DFT results

rev-vdW-DF2 run on substitutional Mo at the Ti site 1.1 Å below the Si/Ti-terminated Ti5Si3(0001) surface finished: Mo height above the topmost atoms of the clean surface = -1.18 Å, Δr(Mo) relative to the lattice site = 0.05 Å, d_min(Mo–Si) = 2.54 Å, d_min(Mo–Ti) = 2.65 Å, net charge on molybdenum (Bader partitioning) = 0.03 e, maximum relaxation distance of any host atom = 0.07 Å
rev-vdW-DF2 run on single Mo_Si substitutional defect in the first atomic layer of C54-TiSi2(131) with mixed Si/Ti termination, axes chosen so that a < b < c finished: Mo height above the topmost atoms of the clean surface = -0.18 Å, Δr(Mo) relative to the lattice site = 0.23 Å, d_min(Mo–Ti) = 2.51 Å, d_min(Mo–Si) = 2.62 Å, net charge on molybdenum (Bader partitioning) = -0.27 e, maximum relaxation distance of any host atom = 0.14 Å